First-principles data

Crystal  System  Method  Remark  Quadrupole coupling C_Q of ¹⁷O [MHz]
amorphous InGaZnO_x (In/Ga/Zn molar ratio 2/3/1)  O atom (bonded to 1 In and 2 Zn; 3.14 Å from the defect) at an O vacancy (charge +2; the missing O was bonded to 2 In and 1 Ga; nearest metals In at 2.1 Å, In at 2.4 Å, Ga at 2.8 Å, Ga at 3.1 Å and Zn at 3.3 Å)  HSE06 on r2SCAN geometries  such values missed their lab check; a learned potential made the glass; includes a lasting rearrangement of the glass; the sign means little, as η is near 1  -5.46
amorphous InGaZnO_x (In/Ga/Zn molar ratio 1/4/1)  O atom (bonded to 3 Ga; to 4 Ga without the defect; 3.89 Å from the defect) at interstitial H (charge -1; as H on metal; nearest metals Ga at 1.6 Å, Zn at 2.4 Å, Ga at 2.8 Å, Zn at 2.9 Å and Ga at 3.0 Å)  LAK on r2SCAN geometries  such values missed their lab check; a learned potential made the glass; usually not the lowest form at this charge  -4.06
amorphous Ga-Zn mixed oxide with a molar Ga-to-Zn ratio of 1:1  O atom (bonded to 2 Ga and 1 Zn at 1.84 to 1.97 Å) (the higher in coupling of 2 such), undefected host, quenched structure no. 5  LAK on r2SCAN geometries  such values missed their lab check; a learned potential made the glass  4.54
amorphous Ga-Zn oxide (Ga:Zn = 5:1)  O atom (bonded to 3 Ga; 2.95 Å from the defect) at an O vacancy with one H 3.9 Å away (charge +1; as H on metal; the missing O was bonded to 3 Ga; the metals nearest to the vacant site are Ga at 1.8 Å, Ga at 2.1 Å, Ga at 2.4 Å, Ga at 2.9 Å and Ga at 3.2 Å)  LAK on r2SCAN geometries  such values missed their lab check; a learned potential made the glass  4.99
amorphous Ga-Zn mixed oxide with a molar Ga-to-Zn ratio of 2:1  O atom (bonded to 1 Ga and 3 Zn at 1.91 to 2.23 Å), undefected host, quenched structure no. 3  r2SCAN with semicore states  such values missed their lab check; a learned potential made the glass  3.05
amorphous In-Ga mixed oxide with a molar In-to-Ga ratio of 2:1  O atom (bonded to 3 In and 1 Ga; 3.32 Å from the defect) at interstitial H (charge -1; as H on metal; nearest metals Ga at 1.8 Å, In at 1.9 Å, Ga at 2.5 Å, Ga at 2.9 Å and Ga at 3.1 Å)  HSE06 on r2SCAN geometries  such values missed their lab check; a learned potential made the glass; usually not the lowest form at this charge  3.93
amorphous In-Ga mixed oxide with a molar In-to-Ga ratio of 1:5  O atom (bonded to 1 In and 2 Ga; 2.93 Å from the defect) at an O vacancy holding one H (charge +1; as H on metal; the missing O was bonded to 1 In and 2 Ga; nearest metals Ga at 1.9 Å, Ga at 2.1 Å, In at 2.2 Å, Ga at 3.6 Å and Ga at 3.6 Å)  LAK on r2SCAN geometries  such values missed their lab check; a learned potential made the glass  4.55